Simulation summary

When Er(OH)Se (P63mc) is calculated with r2SCAN+rVV10, the ΔE_f is -2.21 eV per atom.
When CoGaGeO5 (P-1) is calculated with r2SCAN+U, the ΔE_f is -1.74 eV per atom.
We ran r²SCAN on CaVO3F (Pnma) and found that its ΔE_f is -3.18 eV per atom.
We ran r2SCAN+rVV10 on LaBiSnS5 (Pmc21) and found that its ΔE_f is -1.12 eV per atom.
When CrIr2O7 (P21) is calculated with r2SCAN+rVV10, the ΔE_f is -1.16 eV per atom.
We ran r2SCAN+rVV10 on YMg2O2(PO4) (P-1) and found that its ΔE_f is -3.09 eV per atom.
We ran r²SCAN on MoMn3C (Pm-3m) and found that its ΔE_f is 0.16 eV per atom.
When CuGaSi2 (Cmmm, orthorhombic) is calculated with r²SCAN, the ΔE_f is 0.00 eV per atom.
We ran r²SCAN on Sb4Sr3Y2 (I-4, tetragonal) and found that its ΔE_f is -1.22 eV per atom.
When Cu3IrO5 (P-1, triclinic) is calculated with r²SCAN, the ΔE_f is -0.63 eV per atom.
We ran r²SCAN on Fe6SbSr (C2/m, monoclinic) and found that its ΔE_f is -0.21 eV per atom.
We ran r2SCANh on CaLi8Mg7P8 (F-43m, cubic) and found that its ΔE_f is -0.93 eV per atom.